Computed values

Compound, Symmetry, Functional, Volume [Å³ per atom]
MnPt2Ga, Fm-3m, DFT-HSE06, 15.0